Calculated properties

## Pt5InAs [P4/mmm]
DFT-PBE results
average DOS within approximately ±0.4 eV of the Fermi level: 0.255 states/eV per atom

## WMoAl10 intermetallic [P312]
DFT-PBEsol results
average DOS within approximately ±0.4 eV of the Fermi level: 0.194 states/eV per atom

## Hf2CSn MAX phase [P6_3/mmc]
DFT-r2SCAN results
remark: doubtful
average DOS within approximately ±0.4 eV of the Fermi level: 0.339 states/eV per atom

## TaNb3 intermetallic [Fm-3m]
optB88-vdW results
average DOS within approximately ±0.4 eV of the Fermi level: 1.404 states/eV per atom

## PdNiZn2 intermetallic [Pmmm], Fe at the Pd position, 1 in 8
DFT-PBE results
average DOS within approximately ±0.4 eV of the Fermi level: 0.396 states/eV per atom
spin polarization near the Fermi level: -16.83 %
total spin magnetic moment of the cell: 1.961 μ_B
largest single-site spin moment (m_max): 2.356 μ_B

## TaWMoN3 (tantalum tungsten molybdenum nitride) [R3], neutral Ta antisite on the Mo site, 24-atom cell
DFT-r2SCAN results
average DOS within approximately ±0.4 eV of the Fermi level: 0.425 states/eV per atom

## PdSe2 [Pa-3]
DFT-PBE results
average DOS within approximately ±0.4 eV of the Fermi level: 0.554 states/eV per atom

## MgCu2-type CaAl2
DFT-r2SCAN results
average DOS within approximately ±0.4 eV of the Fermi level: 0.483 states/eV per atom

## TaFePtNi intermetallic [P4mm], Pd at the Pt position, 12.5% Pd
DFT-PBE results
average DOS within approximately ±0.4 eV of the Fermi level: 0.949 states/eV per atom
spin polarization near the Fermi level: -38.32 %
total spin magnetic moment of the cell: 27.23 μ_B
largest single-site spin moment (m_max): 2.914 μ_B

## RuPdSi4 (ruthenium palladium silicide) [R-3m], neutral Ru vacancy, 24-atom cell
SCAN results
remark: doubtful
average DOS within approximately ±0.4 eV of the Fermi level: 0.328 states/eV per atom

## HfReS2Se2 [P-6m2], neutral S-on-Se antisite, 24-atom cell
LAK results
average DOS within approximately ±0.4 eV of the Fermi level: 0.330 states/eV per atom

## Fe3CoB2 (iron cobalt boride) [Fmm2], neutral B vacancy, under +1.6% of biaxial strain in the (010) plane ({110} on the underlying tetragonal axes), 24-atom cell
DFT (LDA) results
average DOS within approximately ±0.4 eV of the Fermi level: 0.935 states/eV per atom
spin polarization near the Fermi level: -2.41 %
total spin magnetic moment of the cell: 21.56 μ_B
largest single-site spin moment (m_max): 1.853 μ_B

## GeIn2Te4 [R3m]
DFT-r2SCAN results
average DOS within approximately ±0.4 eV of the Fermi level: 0.228 states/eV per atom

## Ni6GaSn [P-6m2], neutral Ni vacancy (site 2 of 2), 24-atom cell
DFT (LDA) results
average DOS within approximately ±0.4 eV of the Fermi level: 0.899 states/eV per atom

## Si3CGe2 [P3m1], neutral Si interstitial, 24-atom cell
DFT-PBE results
average DOS within approximately ±0.4 eV of the Fermi level: 0.203 states/eV per atom

## copper [Fm-3m], substitutional Co, 1 in 27
DFT-PBEsol results
average DOS within approximately ±0.4 eV of the Fermi level: 0.390 states/eV per atom

## CuZnS2 (copper zinc sulfide) [P3m1], under +2% of biaxial strain in the (0001) plane
DFT-PBE results
average DOS within approximately ±0.4 eV of the Fermi level: 0.522 states/eV per atom

## GaAlNAs [P3m1], P at the As position, 1 in 9
DFT (LDA) results
average DOS within approximately ±0.4 eV of the Fermi level: 0.139 states/eV per atom

## BaSr3 intermetallic [Fm-3m], neutral Ba interstitial, 32-atom cell
DFT-r2SCAN results
average DOS within approximately ±0.4 eV of the Fermi level: 1.353 states/eV per atom

## TiWN (titanium tungsten nitride) [Cm], Zr at the Ti position (site 1 of 2), 16.7% Zr
DFT (LDA) results
average DOS within approximately ±0.4 eV of the Fermi level: 0.405 states/eV per atom

## TaW3S7Se [P3m1]
PBE+D3(BJ) results
average DOS within approximately ±0.4 eV of the Fermi level: 0.177 states/eV per atom

## rhombohedral Cr2Se3 [R-3], Sn substituting for Cr (site 1 of 3), 25% Sn
DFT-PBE results
average DOS within approximately ±0.4 eV of the Fermi level: 0.290 states/eV per atom
spin polarization near the Fermi level: 42.36 %
total spin magnetic moment of the cell: 8.695 μ_B
largest single-site spin moment (m_max): 2.994 μ_B

## WNbSi4 (tungsten niobium silicide) [I4_1/amd]
DFT-PBE results
average DOS within approximately ±0.4 eV of the Fermi level: 0.266 states/eV per atom

## SnGeCSi5 [P1], Al at the Ge position, 1 in 4
DFT-PBEsol results
average DOS within approximately ±0.4 eV of the Fermi level: 0.159 states/eV per atom